First-principles data

1. N-for-O substitution in amorphous In-Ga oxide with 3 In to every 1 Ga, mean over sites, EF = E_CBM, vs. ½N2 and ½O2: HSE06 (relaxed in HSE06) (remark: a learned potential made the glass; not checked against measurements, and a related check on crystals missed) formation energy (charge +1) 5.06 eV, formation energy (charge 0) 4.76 eV, formation energy (charge -1) 4.05 eV
2. system of one Ne atom and an unsupported 1H-MoS2 monolayer with one vacant S site in its upper face, saddle-point configuration for penetration: HSE06-D3(BJ) on r2SCAN+rVV10 geometries net spin moment 2 μB, size of the largest atomic moment that opposes the main one (in its PAW sphere) 0.45 μB, size of the largest atomic moment (in its PAW sphere) 1.02 μB, theoretical gap between the filled and empty levels at Γ (in a periodic sheet of 80 atoms) 1.21 eV
3. monoclinic ZrO2, space group P21/c, with Gd on 12.5% and Ta on 12.5% of cation sites, σ = 0, single SQS configuration, Zr24Gd4Ta4O64: r2SCAN+rVV10 effective coordination number of O 3.3, mean bond length of O 2.139 Å
4. electron-impact ion-pair formation from gas-phase InH2Br giving InHBr⁺ and H⁻: B2GP-PLYP-D3(BJ)//ωB97X-D3(BJ) (remark: not checked against measurements) thermochemical threshold energy at 0 K 9.53 eV
5. NH-functionalized TiN(111) with all sites of the next N plane taken by NH, reaction N-H* + RuO4 → N* and (RuO4·H)*, supercell area of 0.93 nm²: r2SCAN+rVV10 Bader charge of the reacting N atom at the transition state -1.53 e, Bader charge of the reacting H atom at the transition state 0.54 e, Bader charge of the reacting O atom at the transition state -0.94 e
6. reaction NH2* + O* → NH* + OH* on Si-terminated NbSi2(10-12): harmonic transition-state theory on RPBE//rev-vdW-DF2 (remark: the surface itself rearranges; the barrier may be too low, as DFT didn't follow the whole path) log10 of the forward rate constant in s⁻¹ (200 °C, per site at unit coverages) 1.4, log10 of the forward rate constant in s⁻¹ (300 °C, per site at unit coverages) 3.4, log10 of the forward rate constant in s⁻¹ (400 °C, per site at unit coverages) 4.8, log10 of the backward rate constant in s⁻¹ (300 °C, per site at unit coverages) 7.0
7. indium-doped HfO2, antipolar orthorhombic phase (Pbca), 6.25% of cation sites doped, 1.56% of oxygen sites vacant as compensation, σ = 0, single SQS configuration, Hf30In2O63: r2SCAN+rVV10 volume per cation site 33.05 Å³
8. the gas-phase ion-pair formation e⁻ + CrO2Cl → CrO2⁺ + Cl⁻ + e⁻: CCSD(T)//ωB97X-D3(BJ) (remark: not checked against measurements; some of this molecule's thresholds have a large triples correction; spin-contaminated) thermochemical threshold energy at 0 K 9.55 eV
9. gas-phase reaction La(thd)3 → La(thd)2 + thd, thd: 2,2,6,6-tetramethyl-3,5-heptanedionato: a collision-limit estimate on ωB97M(2)//PBE0-D3(BJ) (remark: not checked against measurements; the functionals disagree widely) log10 of an upper bound on the high-pressure rate constant in s⁻¹ (200 °C) -36.6, log10 of an upper bound on the high-pressure rate constant in s⁻¹ (300 °C) -26.3, log10 of an upper bound on the high-pressure rate constant in s⁻¹ (400 °C) -19.1
10. bare molybdenum(110), reaction Mo(PhEt)2 → C16H19Mo* + H* (by C-H scission; Mo(PhEt)2 = bis(ethylbenzene)molybdenum) at a full inhibitor layer of butanal (bound by butanal → C4H7O* + ½ H2; 5.9 per nm²), supercell area of 1.54 nm²: r2SCAN+rVV10 (remark: an unconfirmed saddle) reacting C-H distance at the transition state 1.83 Å, reacting H-Mo distance at the transition state 2.14 Å, reacting C-Mo distance at the transition state 2.49 Å
11. (0001) face of bare cobalt, ordered monolayer of the phosphonic acid C4H11O3P (R-PO(OH)2 → RPO3* + H2, R = butyl), packing density 3.81 molecules/nm², 1 per supercell: optB88-vdW on rev-vdW-DF2 geometries (remark: this kind of calculation missed its lab check; such changes were mostly too negative; noisy by about 0.05 eV) change in work function on coating -0.78 eV
12. InGaZnO4 in P2/m, (Sn_Ga + V_Zn) complex, Ga and Zn ordered in rows, charge 0, spin 1/2, about C1 symmetry, nucleus: O with 1 Zn at 2.01 Å and 3 In at 2.14 to 2.18 Å, 2.72 Å from the atom with the most spin: DD-PBE0 on HSE06 geometries (remark: this charge is never the stable one; the sign means little, as η is near 1) quadrupole coupling eQVzz/h of ¹⁷O 1.13 MHz
13. amorphous oxide of Ga and Zn in the atomic ratio 1:5, O atom (bonded to 1 Ga and 3 Zn; 2.98 Å from the defect) at an O vacancy (charge 0; the missing O was bonded to 2 Ga and 1 Zn; nearest metals Ga at 1.4 Å, Ga at 1.6 Å, Zn at 1.7 Å, Zn at 3.3 Å and Zn at 3.4 Å): r²SCAN (remark: not checked against measurements; a learned potential made the glass; with the core hole its sign may differ) initial-state O 1s binding-energy shift (relative to its element's mean in the defect-free film) 0.13 eV, initial-state O 1s binding-energy shift (relative to the same atom without the defect) -0.11 eV
14. corundum (Al2O3), (C_Al + O_i) complex, charge +2, spin 1/2, about C1 symmetry, nucleus: O with 3 Al at 1.86 to 1.93 Å and 1 O at 2.08 Å, with the most spin: r2SCAN on HSE06 geometries (remark: in a test radical the isotropic part was over 25% off the all-electron value) isotropic ¹⁷O hyperfine coupling a -106 MHz, axial ¹⁷O hyperfine coupling b (A∥ = a + 2b) -115 MHz
15. clean TiN(100) vs. amorphous Si3N4 (4.3 NH2/nm², 4.3 NH/nm²), initial uptake of bis(ethylcyclopentadienyl)ruthenium after the inhibitor 1,2,4-triazole (100 Pa; a layer with a one-molecule gap in each cell wherever it stays), precursor pressure of 10 Pa: transition-state theory on rev-vdW-DF2//r2SCAN+rVV10 (no better than guessing on published processes) (remark: this method missed its lab check on sticking probabilities; first steps on ideal surfaces, not a film's selectivity; one patch of a glass that a learned potential made; the slab has a lower form; this approach missed its lab check on selectivity; uptake on Si3N4 is rough; uptake on TiN(100) may be too low) log10 of the uptake rate on TiN(100) over that on Si3N4 (150 °C) -39.9, log10 of the uptake rate on TiN(100) over that on Si3N4 (250 °C) -32.2, log10 of the uptake rate on TiN(100) over that on Si3N4 (350 °C) -26.9
16. tetragonal (P42/nmc) ZrO2 with Sc on 6.25% of the cation sites and compensating vacancies on 1.56% of the O sites, clamped to the polar phase's (001) plane at -2% biaxial strain, in its own lowest orientation, one quasi-random Zr30Sc2O63 cell: r²SCAN (remark: not checked against measurements) shortest edge of the pseudocubic cell 4.969 Å, middle edge of the pseudocubic cell 5.127 Å, longest edge of the pseudocubic cell 5.171 Å